Simulation summary

## 3C-silicon carbide, C-site H (H_C), charge state 0, 1 unpaired spin, H displaced from the lattice site
HSE06 (partly with r2SCAN force constants) + T-matrix results
remark: not checked against measurements; leaves out scattering by the defect's spin or reorientation; from a small supercell, whose images affect the defect strongly
phonon-scattering resonance frequency f_res: 4.2 THz